MACE-MPA-0 (machine-learned potential) predicts that Mg$_{2}$ScNbO$_{6}$ (space group P4/mmm) has a formation energy of -2.51 eV/atom.

GGA-PBEsol predicts that ordered In$_{0.5}$Al$_{0.5}$Sb (space group P$\bar{4}$m2) has a lowest optical phonon at the zone centre (negative if imaginary) of 47.11 cm⁻¹.